Calculated properties

Formula & Symmetry & Method & Spin-orbit-induced spin splitting in the valence band [meV] & Linear spin-splitting coefficient for holes [eV Å] & Spin-orbit-induced spin splitting in the conduction band [meV] & Conduction-band spin-splitting constant α [eV Å] \\
\hline
SrSnS3 & Cmcm & r2SCAN with spin–orbit coupling & 0.00 & 0.00 & 0.00 & 0.00 \\